DFT results

* amorphous InGaZnO4 of low density (5.24 g/cm³), O atom (bonded to 1 In, 1 Ga and 2 Zn; 3.28 Å from the defect) at an O vacancy (charge +2; the missing O was bonded to 1 Ga and 2 Zn; nearest metals Zn at 2.1 Å, Zn at 3.1 Å, Zn at 3.3 Å, Zn at 3.4 Å and In at 3.4 Å): DFT (r2SCAN) (remark: not checked against measurements; a learned potential made the glass; includes a lasting rearrangement of the glass; without the cell's charged background, about 0.2 eV higher per unit of positive charge; with the core hole its sign may differ) initial-state O 1s core-level shift (CLS) from the mean O binding energy in the defect-free film 0.49 eV, O 1s BE shift (initial state only, same atom, defective minus pristine) 0.19 eV
* vacant O site near the boundary between non-crystalline SiO2 and non-crystalline InGaZnO4, 5.9 Å into the amorphous SiO2 from interface 2, total charge 0, reaction: Si-Si + a free H atom → Si• + H-Si, or a bridge of H: RPBE (remark: one path at one site in one model; the start is hardly a minimum; not checked against measurements) E_a (forward) 0.06 eV
* amorphous HfOF2, reaction HfCl2* + F* + HCl(g) → HfCl3* + HF(g) at a top Hf atom (originally bonded to 6 F), 1.39 nm² cell: rev-vdW-DF2//r²SCAN+rVV10 (remark: not checked against measurements; one site of one small amorphous model) ligand uptake energy (negative = exothermic) 0.32 eV
* bare Si(100), with buckled dimers (p(2×2)), surface Si atom (bonded to 3 Si, and to Hf of the adsorbate; 0.3 Å below the adsorbate-free surface's top heavy atom) beside the adsorbed product of the step Hf(NEtMe)4 → Hf(NEtMe)3* + NEtMe*, coverage 0.85 per nm²: HSE06 ΔSCF on r²SCAN+rVV10 geometries (remark: its lab check passed, but had no case like this; the product may have lower forms) Si 2p3/2 core-level binding energy (CLBE, from the surface's pre-adsorption vacuum level, aligned to one measured peak) 104.10 eV, ΔBE(Si 2p3/2) vs. the substrate peak -0.19 eV
* disilicon dinitride oxide (Si2N2O) (space group Cmc21), silicon-site zinc, net spin 2 μB at charge 0 and 1 μB at charge -1, in a metastable form at charge -1: hybrid DFT (HSE06) (remark: the carrier changes its orbital on the way; from an extrapolated curve; such barriers missed their lab check, and real ones can be far lower) classical hole-capture energy barrier from the crossing of the configuration-coordinate curves, initial charge -1 0.09 eV
* gaseous CoF4⁺, septet, cation of: cobalt tetrafluoride: r²SCAN-D4//ωB97X-D3(BJ) (remark: the quintet is spin-contaminated, so the true gap may differ much; a ground state's spin is unsure) electronic energy difference E(quintet) − E(septet) 0.14 eV
* reaction 8 Al3Sc(s) + Sc(MeCp)3(g) → 6 Al4C3(s) + 9 ScH2(s) + 3/2 H2(g): RPBE//rev-vdW-DF2 (remark: this method missed its lab check, putting depositions too far uphill) reaction energy without zero-point or thermal corrections -1.08 eV, Gibbs free energy of reaction at 200 °C and 1 bar partial pressure of each gas -1.73 eV, Gibbs free energy of reaction at 300 °C and 1 bar partial pressure of each gas -1.36 eV, Gibbs free energy of reaction at 400 °C and 1 bar partial pressure of each gas -1.01 eV
* the gas-phase reaction BMe2(tBu) → BMe2 + tBu: PBE0-D3(BJ) (remark: not checked against measurements) DH_298 (bond dissociation enthalpy) 366.3 kJ/mol, entropy change of the reaction at 298 K and 1 bar 197 J/(mol K)
* one HF molecule on free-standing monolayer h-BN with a ten-atom hole (two fused rings) whose 8 rim atoms each carry one H, the relaxed defect's two sides differ, and one is called the upper, at the transition state for passing through: r²SCAN+rVV10 (remark: within the noise) adsorbate harmonic frequency with the sheet frozen (5th highest mode) 72 cm^-1, imaginary frequency along the reaction coordinate with the sheet fixed 39 cm^-1
* Ga-P bond breaking by H3PO4(aq) in GaP modeled as a Ga(OH)2(H2O)-PH2 cluster, 3 further explicit waters, etchant at 1 mol/L, a path on which the metal first binds the new group: PBE0-D3(BJ)/SMD//B3LYP-D4 (remark: this method missed its lab check; includes the metal's uptake of water; the metal may hold too few waters) free energy of the pre-reaction complex with respect to the isolated reactants at 25 °C -30.4 kJ/mol, ΔG_TS1 relative to the sum of the isolated reactants (Ga–O bond making, T = 25 °C) -1.6 kJ/mol, Gibbs free energy of the first intermediate (bond intact, new non-water ligand on the metal) relative to the separated reactants at 25 °C -48.4 kJ/mol, ΔG(TS2, 2 H transfers) vs. separated reactants at 25 °C 11.7 kJ/mol, second-intermediate free energy referenced to the free reactants (bond not yet broken, entering group other than water bonded to the metal, 25 °C) -19.1 kJ/mol, Gibbs free energy of the product complex relative to the separated reactants at 25 °C -38.0 kJ/mol
* N2 adsorption on Ge(100)-2×1 with a single H on each atom of every dimer, coverage 0.78 per nm², intact: HSE06-D3//r²SCAN+rVV10 (remark: not checked against measurements) adsorption energy, defined as E(adsorbate/surface) − E(surface) − E(free adsorbate) -0.15 eV
* am-HfO2 with a surface F concentration of 6.7 at./nm², surface Hf atom (bonded to 5 O and F, and to N of the adsorbate; 3.3 Å below the adsorbate-free surface's top heavy atom) beside intact adsorbed pyridine, coverage 0.84 per nm²: r²SCAN ΔSCF on r²SCAN+rVV10 geometries (remark: its lab check passed, but had no case like this; one small patch, and a learned potential made the glass; the surface is metastable, as it has a lower form; less sure for a transition metal in a compound) ΔBE(Hf 4f7/2) vs. the substrate peak 0.68 eV, Hf 4f7/2 BE shift from the substrate line (initial-state part only) 0.60 eV, Hf 4f7/2 final-state shift vs. the substrate line 0.08 eV
* phosphorus-for-sulfur substitution paired with a neighbouring sulfur vacancy within the same sulfur sublayer of free-standing 1L 2H-WS2: dielectric-dependent range-separated hybrid r²SCAN (remark: a charge is only barely stable; such values missed their lab check) transition level ε(+/0) measured from the VBM 0.07 eV, transition level ε(+/0) measured down from the CBM 2.85 eV, ε(+1/0) − E_vac -6.36 eV
* gas-phase dissociative ionization e⁻ + AcOtBu → (CH3)3COC(O)CH2 + H⁺ + 2 e⁻, parent molecule: tert-butyl acetate: r²SCAN-D4//ωB97X-D3(BJ) thermochemical onset at 0 K 17.56 eV
* gaseous GaOI, name: iodooxogallium: ωB97X-D3(BJ) ω_1 (harmonic, 4 modes in ascending order) 141 cm^-1, ω_2 (harmonic, 4 modes in ascending order) 141 cm^-1, ω_3 (harmonic, 4 modes in ascending order) 278 cm^-1, ω_4 (harmonic, 4 modes in ascending order) 965 cm^-1
* Ru(C2H5)(CO)2(ads) → Ru(CO)2(ads) + C2H5(ads) on Ru(10-15): rev-vdW-DF2 (remark: this method puts whole depositions too far uphill) energy change of the surface reaction, each species adsorbed on its own -0.11 eV
* tetragonal zirconium(IV) oxide, palladium in an interstitial position, with the pure elements as reservoirs: hybrid DFT (HSE06) (remark: a lower state may be missing; a hybrid suits this metal reservoir poorly; not checked against measurements) midgap formation energy 4.43 eV, most stable charge state with the Fermi level at midgap 2 e, E_form at the VBM (q = +4) -5.41 eV, E_form at the VBM (q = +2) -1.30 eV, E_form at the VBM (q = +1) 1.71 eV, E_form at the VBM (q = 0) 5.00 eV
* the gas-phase reaction NbI5 + NH3 → NbI4(NH2) + HI: ωB97M-V (remark: not checked against measurements; the barrier from the reactants' complex may be much higher) one-step activation enthalpy at 298 K relative to the separated reactants 36.9 kJ/mol, ΔG‡ (298 K, 1 bar), one step, relative to separated reactants 82 kJ/mol, ΔG‡ (500 K, 1 bar), one step, relative to separated reactants 114 kJ/mol, ΔG‡ (700 K, 1 bar), one step, relative to separated reactants 145 kJ/mol, entropy of the transition state relative to the separated reactants at 298 K and 1 bar, single step -151 J/(mol K)
* gaseous BCl2(NMe3)⁺, singlet, cation of: dichloro(trimethylamine)boron: ωB97X-D3(BJ) B Hirshfeld charge 0.23 e, Hirshfeld charge on each Cl atom 0.05 e, Hirshfeld charge on the trimethylamine ligand 0.67 e
* orthorhombic diantimony triselenide, antimony-site zinc, on the 4c site with 6 Se neighbours at a mean 2.95 Å: DD-RSH-CAM Zn–Se nearest-neighbour bond length for charge +1 2.43 Å, Zn off-site displacement, q = +1 0.75 Å, Zn–Se nearest-neighbour bond length for charge -1 2.50 Å, Zn off-site displacement, q = -1 0.82 Å
* Ga2RuLi (space group Fm-3m): DFT (PBEsol) (remark: not checked against measurements) combined area of the spin-up and spin-down Fermi surfaces 35.4 Å⁻², v_F (Fermi-surface average) 7.77 ×10⁵ m/s, N(E_F) 0.404 states/(eV atom)
* bulk solid MgF2 (space group P42/mnm), etch reaction MgF2(s) + HCl(g) → MgFCl(g) + HF(g): r²SCAN+rVV10 ΔE_rxn per atom removed (overall reaction) 4.16 eV
* Sc/F co-substituted polar orthorhombic ZrO2, Sc at 3.12% of the cation sublattice and F at 1.56% of the anion sublattice, stress-free, one quasi-random Zr31ScO63F cell: DFT (r2SCAN) orientationally averaged static dielectric constant, clamped cell 25.4, ε_a at fixed strain (static, long axis) 21.6, static dielectric constant along b at fixed strain 27.3, κ along the polar axis c (static, fixed strain) 27.2
* In-Ga-O in the amorphous phase (In:Ga at. ratio 1:5), O atom (bonded to 3 Ga; 2.73 Å from the defect) at an O vacancy holding two H (charge +2; as one H on metal and a hydroxyl; the missing O was bonded to 3 Ga; nearest metals Ga at 2.0 Å, Ga at 2.2 Å, Ga at 2.6 Å, Ga at 3.2 Å and Ga at 3.4 Å): DFT (r2SCAN) (remark: not checked against measurements; a learned potential made the glass; without the cell's charged background, about 0.2 eV higher per unit of positive charge; with the core hole its sign may differ) initial-state O 1s core-level shift (CLS) from the mean O binding energy in the defect-free film -0.21 eV, O 1s BE shift (initial state only, same atom, defective minus pristine) -0.09 eV
* gas-phase dissociative electron attachment e⁻ + PhCHO → C7H5O (SMILES O=[C]c1ccccc1) + H⁻, parent molecule: benzaldehyde: r²SCAN-D4//ωB97X-D3(BJ) (remark: not checked against measurements) thermochemical onset at 0 K 3.01 eV
* cubic aluminum monophosphide, aluminum-site germanium, charge +1, no free-carrier scattering: PBEsol (partly with r²SCAN force constants) + T-matrix and Boltzmann transport (remark: the same calculation in r2SCAN missed its lab check on dopants that give free carriers; the defect's scattering is probably a little low) phonon thermal conductivity at 300 K and a defect density of 1 × 10¹⁷ cm⁻³ 82.6 W m-1 K-1, lattice thermal conductivity at 300 K for a defect concentration of 1 × 10¹⁸ cm⁻³ 82.0 W m-1 K-1, k_L (300 K, defect conc. 1e19 cm⁻³) 77.1 W m-1 K-1, phonon thermal conductivity at 300 K and a defect density of 1 × 10²⁰ cm⁻³ 54.3 W m-1 K-1, 300 K lattice thermal conductivity at a defect density of 1E21 cm-3 23.3 W m-1 K-1
* the reaction WOF4* + BH2* → WOF3* + BH2F* on W(110): RPBE//rev-vdW-DF2 E_act vs. separately adsorbed reactants 0.88 eV
* orthorhombic (Pca2_1) HfO2(001) ferroelectric capacitor with Re(0001) electrodes at zero bias, 8 cation planes thick, hcp Re strained to fit the film, abrupt single-domain model, polarization counted from cubic fluorite: r²SCAN+rVV10 (remark: not checked against measurements) lowest eigenvalue of the in-plane strain tensor of the electrode matched to the film (tension positive) -5.3 %, principal strain ε_max of the electrode constrained to the film lattice (negative if compressive) 5.0 %
* Pt(111)/a-ZrO2/Pt(111), mean line of the regular Zr atoms 3 to 5.5 Å from the metal in the amorphous ZrO2 in a stack: PBEsol on r²SCAN geometries (remark: one small model of the interface) standard deviation of the site-resolved initial-state Zr 3d XPS shifts 0.25 eV
* amorphous oxide with a metal composition of In:Ga:Zn = 3:2:1, In atom (bonded to 5 O; 3.66 Å from the defect) at an O vacancy (charge 0; the missing O was bonded to 2 In, 1 Ga and 1 Zn; nearest metals Zn at 1.7 Å, Ga at 1.7 Å, In at 2.6 Å, In at 3.0 Å and In at 3.7 Å): HSE06 on r²SCAN geometries (remark: such values missed their lab check, which had only other elements; a learned potential made the glass) ¹¹⁵In NQCC (C_Q) 142 MHz
* the gas-phase reaction Sn(NMe2)4 → SnH(NMe2)3 + MeN=CH2: PBE0-D3(BJ) (remark: not checked against measurements) enthalpy change of the reaction at 298 K 102.9 kJ/mol, entropy change of the reaction at 298 K and 1 bar 188 J/(mol K)
* low-cristobalite SiO2(101) with 4.9 single silanol groups per square nanometre, reaction O-HfCl3* + H2O → O-HfCl2(OH)* + HCl (co-reactant's ligand exchange; following O-H* + HfCl4 → O-HfCl3* + HCl; the grafted Hf is bonded to one O and one OH of the surface), 1.63 nm² cell: ωB97M-V//r²SCAN+rVV10 (remark: not checked against measurements) ΔE_ads before reaction (negative if bound) -1.01 eV, ΔE_rxn from the separated reactants to the separated products 0.28 eV, energy change from the separated reactants to the separated products, at the energetically preferred site found 0.24 eV, reaction energy from separated reactants to adsorbed products, before desorption 0.00 eV, energy required to desorb the gaseous product 0.28 eV